| formula | system | functional | remark | result |
|---|---|---|---|---|
| CH3NH2 adsorbed on Mo(321) | - | rev-vdW-DF2 | this method missed its lab check | adsorption energy E_ads (negative = bound) -1.36 eV; energy of formation from CH4(g), NH3(g) and H2(g) -0.33 eV |
| the gas-phase dissociative ionization e⁻ + GeF2(OH) → GeF(OH) + F⁺ + 2 e⁻ | - | ωB97M-V//ωB97X-D3(BJ) | not checked against measurements | thermodynamic threshold (T = 0 K) 20.29 eV |
| 2H-phase MoS2 (P63/mmc) with 6.25% substitution of P for S (dopant density 2.3×10²¹ cm⁻³) | layered bulk crystal, periodic neutral dopants, pristine r2SCAN+rVV10 cell, no SOC | HSE06 on r2SCAN+rVV10 geometries | not checked against measurements | depth of the Fermi level below the VBM (pristine host, same hole density, compensating jellium) 0.745 eV |
| addition reaction Rh(acac)(g) + H2O(g) → RhH(acac)(OH)(g) | acac: acetylacetonate | PBE0-D3(BJ)//ωB97X-D3(BJ) | the same calculation in ωB97M-V missed its lab check on transition metals' reaction enthalpies; a ground state's spin is unsure | ΔH_rxn at 298 K -65.1 kJ/mol |